| Formula | Symmetry | Theory | Result |
|---|---|---|---|
| Hf$_3$IrZn$_2$ | P$\bar{3}$m1 | r2SCAN | intraband plasma frequency 3.19 eV; r.m.s. Fermi speed 3.44 ×10⁵ m/s; ρ$_{0λ}$ product 17.4 ×10⁻¹⁶ Ω m²; lowest plasma frequency ω$_p$ 2.90 eV; largest principal value of ω$_p$ 3.32 eV; resistivity × MFP along the best axis 15.8 ×10⁻¹⁶ Ω m² |
| KAcSnO$_4$ | I4mm | r2SCAN | avg. Bader vol. (K) 17.2 Å^3; avg. Bader vol. (Ac) 22.4 Å^3; avg. Bader vol. (Sn) 9.7 Å^3; avg. Bader vol. (O) 14.6 Å^3 |
| Tl3Hg2PaSe6 | C2/m | r2SCAN+rVV10 | avg. Bader vol. (Tl) 30.4 Å^3; avg. Bader vol. (Hg) 24.9 Å^3; avg. Bader vol. (Pa) 20.2 Å^3; avg. Bader vol. (Se) 30.9 Å^3 |
| Zr$_2$Pd$_2$Ga$_3$ | C2/m | r2SCAN | formation energy from the elements -0.70 eV atom⁻¹ |
| V3NiPt4 | Pmmm | r2SCAN | calculated band gap 0.00 eV |
| Y6Mg5Sb | Cmmm | r2SCAN | DOS at the Fermi level (SOC included) 0.78 per eV per atom |
| Sc$_4$CCl$_5$ | C2/m | r2SCAN | unscreened free-electron (Drude) plasma energy 2.05 eV; minimum Drude plasma frequency over polarization directions 0.65 eV; first (lowest) plasmon energy 2.49 eV; width of the transparent region above the plasmon frequency 0.00 eV; solar absorptance α$_s$ (opaque) 68 %; visible light transmittance of a 10 nm film 55 % |
| Mn$_3$Pt$_7$ | C2/m | r2SCAN | intraband plasma frequency 3.29 eV; r.m.s. Fermi speed 3.02 ×10⁵ m/s; ρ$_{0λ}$ product 15.4 ×10⁻¹⁶ Ω m²; lowest plasma frequency ω$_p$ 2.89 eV; largest principal value of ω$_p$ 3.48 eV; resistivity × MFP along the best axis 13.3 ×10⁻¹⁶ Ω m² |